First-principles data

We ran r2SCAN+rVV10 shifted to the HSE06 gap on C14H12Br4 (P-1) and found that its absorption threshold for vertical transitions at α = 1 μm⁻¹ is 3.45 eV, its calculated optical absorption onset relative to Eg is 0.31 eV, its absorption threshold for vertical transitions at α = 10 μm⁻¹ is 3.51 eV, its α at 589 nm (direct transitions only) is 0.00 per μm and its maximum theoretical PV efficiency for a 0.5-micrometer-thick absorber (direct absorption only) is 1.3 %. When Tl₃CaNi₂F₉ (P-3m1) is calculated with r2SCAN+U, the electron DOS mass mde is 1.4 m_0, the Nc at room temperature is 4.2e+19 cm^-3, the energy separation to the next conduction band of the same spin is 0.44 eV, the hole effective mass mh* is 3.2 m_0, the density of states effective mass of holes is 7.8 m_0 and the effective valence band density of states (300 K) is 5.5e+20 cm^-3. When C16H40As2N2Se6 (P-1) is calculated with HSE06, the calculated smallest direct gap is 3.02 eV and the calculated Eg^SOC is 2.96 eV. We ran r²SCAN on Sr₃Ca₁₂Al (P4/mmm) and found that its interband contribution to ε2 at 3 eV is 2.9 and its interband contribution to ε2 at 5 eV is 2.6. When RuSn4 (I4/mmm) is calculated with r²SCAN, the interband contribution to ε2 at 0.5 eV is 17, the interband contribution to ε2 at 0.75 eV is 28, the interband contribution to ε2 at 1 eV is 34, the interband contribution to ε2 at 1.25 eV is 27, the interband contribution to ε2 at 1.5 eV is 17 and the interband contribution to ε2 at 2 eV is 19. We ran r²SCAN on Ca2ZnGa (Amm2) and found that its EFG Vzz (Zn) is 7.00 ×10²¹ V/m², its quadrupole asymmetry parameter for zinc is 0.58, its size of the Zn NMR quadrupolar coupling CQ is 20.7 MHz, its highest pure quadrupole resonance frequency of zinc is 5.86 MHz, its EFG Vzz (Ga) is 8.28 ×10²¹ V/m² and its quadrupole asymmetry parameter for gallium is 0.65. We ran r2SCAN+U+rVV10 on NbMoBr₆Cl₄ (P1) and found that its energy above the convex hull is 77 meV atom⁻¹ and its density is 3.94 g/cm3. We ran r²SCAN on Y₂AuZn (P4/mmm) and found that its occupation n_4d per Y atom is 2.3, its centroid of the occupied Y 4d PDOS (EF = 0) is -2.19 eV, its occupation n_5d per Au atom is 9.6, its centroid of the occupied Au 5d PDOS (EF = 0) is -5.07 eV, its occupation n_3d per Zn atom is 9.9 and its centroid of the occupied Zn 3d PDOS (EF = 0) is -7.33 eV. We ran r²SCAN on CaGaSi (P6₃/mmc) and found that its DOS(EF) is 0.39 per eV per atom. We ran r²SCAN on Zr₆AlN (R-3) and found that its average interband contribution to Im(ε) in the 800–2500 nm range is 39. When Ga4SbAs3 (P-43m) is calculated with r2SCAN+rVV10, the average partial charge on gallium by Bader partitioning is 0.66 e, the average partial charge on antimony by Bader partitioning is -0.41 e and the average partial charge on arsenic by Bader partitioning is -0.74 e. We ran r²SCAN on Rb₃Tl₃PbO₈ (R-3m) and found that its electron DOS mass mde is 0.35 m_0, its Nc at room temperature is 5.2e+18 cm^-3, its spacing of the two lowest CBs is 2.30 eV, its hole effective mass mh* is 2.9 m_0, its density of states effective mass of holes is 4.7 m_0 and its effective valence band density of states (300 K) is 2.6e+20 cm^-3. When PdAuGa₂ (C2/m) is calculated with r²SCAN, the E_f is -0.4 eV/atom. When LaNi5Sn (P63/mmc) is calculated with r²SCAN, the maximum spin moment within an atomic sphere is 0.51 Bohr magnetons. We ran r²SCAN on K₂PdS₂ (Immm) and found that its rate of change of the band gap with pressure is 23.2 meV/GPa, its calculated band gap volume deformation potential is -0.85 eV, its calculated hydrostatic deformation potential of the lowest direct gap (dE/d ln V) is -1.07 eV and its inverse volume compressibility is 36.4 GPa. When ZnCrPuO₆ (P-31c) is calculated with r²SCAN, the magnitude of the Cr spin magnetic moment with spin-orbit coupling is 2.11 Bohr magnetons, the magnitude of the Pu spin magnetic moment with spin-orbit coupling is 1.51 Bohr magnetons and the total spin magnetization with SOC is 3.91 μB per formula unit. When Mo2Si (I4/mcm) is calculated with r²SCAN, the reflectivity at 450 nm is 50 %, the reflectivity at 550 nm is 59 %, the reflectivity at 633 nm is 58 % and the reflectivity at 650 nm is 57 %. When Ca2ZnSn2 (C2/m) is calculated with r²SCAN, the interband contribution to ε2 at 0.5 eV is 15, the interband contribution to ε2 at 0.75 eV is 18, the interband contribution to ε2 at 1 eV is 17, the interband contribution to ε2 at 1.25 eV is 16, the interband contribution to ε2 at 1.5 eV is 18 and the interband contribution to ε2 at 2 eV is 26. When LiMgPdSn (F-43m) is calculated with r²SCAN, the occupation n_4d per Pd atom is 9.5, the centroid of the occupied Pd 4d PDOS (EF = 0) is -3.44 eV, the occupation n_5s per Sn atom is 1.5, the centroid of the occupied Sn 5s PDOS (EF = 0) is -7.91 eV, the occupation n_5p per Sn atom is 3.7 and the centroid of the occupied Sn 5p PDOS (EF = 0) is -2.92 eV. We ran r2SCAN+U+rVV10 shifted to the HSE06 gap on NiSe₂O₅ (C2/c) and found that its long-wavelength limit of the optical refractive index n∞ is 2.02, its ε∞ is 4.09, its index of refraction n for 589 nm light is 2.08, its long-wavelength birefringence is 0.077, its optical anisotropy Δn (589 nm) is 0.085 and its Abbe's number is 25. When Sr2InSi2 (Cmmm) is calculated with r²SCAN, the reflectivity at 450 nm is 44 %, the reflectivity at 550 nm is 36 %, the reflectivity at 633 nm is 45 % and the reflectivity at 650 nm is 47 %. When Ac₂CoSnO₆ (C2/m) is calculated with r2SCAN+U, the volume is 14 Å³ per atom. We ran r2SCAN+U shifted to the HSE06 gap on Sc₂HfVO₆ (R3) and found that its n⊥c (λ = 589 nm) is 2.23 and its refractive index at 589 nm for light polarized along c is 2.16. We ran r2SCAN+U on Rb₃Mn₂F₇ (I4/mmm) and found that its energy above the convex hull is 0.0 meV atom⁻¹ and its density is 4.13 g/cm3. When Ca₂Pd₅Ga₅ (Pmmm) is calculated with r²SCAN, the elastic modulus c44 is 33.7 GPa, the elastic modulus c55 is 37.0 GPa and the elastic modulus c66 is 39.4 GPa. We ran r2SCAN+rVV10 on ordered Cs₁.₅Li₀.₅MgBr₄ (P-3m1) and found that its volume is 35 Å³ per atom. We ran r2SCAN+U shifted to the HSE06 gap on FrNiFeF₆ (Imma) and found that its long-wavelength limit of the optical refractive index n∞ is 1.57, its ε∞ is 2.48, its index of refraction n for 589 nm light is 1.59, its long-wavelength birefringence is 0.028, its optical anisotropy Δn (589 nm) is 0.033 and its Abbe's number is 39. When Sc₃CuAu₂Zn₃ (P-62m) is calculated with r²SCAN, the ρλ along the worst axis is 17.1 ×10⁻¹⁶ Ω m². We ran r²SCAN on ordered K₁.₅Li₀.₅ZnF₄ (P-3m1) and found that its energy above the convex hull is 95 meV atom⁻¹, its crystal binding energy relative to isolated atoms is 3.82 eV/atom and its density is 3.25 g/cm3. We ran r²SCAN on Rb₅LaMo₄O₁₆ (P2/m) and found that its conduction-band effective mass is 8.50 m_0. When CsSrVBr₆ (P312) is calculated with r2SCAN+U+rVV10, the shortest V–Br bond length is 2.57 Å, the shortest Sr–Br bond length is 3.02 Å and the shortest Cs–Br bond length is 3.55 Å. We ran r2SCAN+U on LiNpClF4 (C2/m) and found that its occupation n_6d per Np atom is 1.2, its DOS-weighted average of E − E_VBM over occupied Np 6d states is -4.02 eV, its occupation n_5f per Np atom is 3.6, its DOS-weighted average of E − E_VBM over occupied Np 5f states is -0.93 eV, its occupation n_3p per Cl atom is 5.3 and its DOS-weighted average of E − E_VBM over occupied Cl 3p states is -1.40 eV.